Computed values

Within r2SCAN+rVV10, orthorhombic Cu₅NiCo₂ (space group Pmm2) is found to have a density of states within about 0.4 eV of the Fermi energy of 0.618 states/eV per atom, a spin polarization near EF of -35.86 % and a maximum atom-resolved spin moment of 1.909 μ_B.
The point defect Ti(W) (site 2 of 2) in hexagonal Cr₂W₃N₅ (space group P6̄m2) (1-in-12 replacement) was studied in BEEF-vdW, where its density of states within about 0.4 eV of the Fermi energy equals 0.720 states/eV per atom.